First-principles data

FeNiB2 in P21/m, (010) surface, 9.0 Å film by GGA-PBEsol => surface energy 3.26 J/m²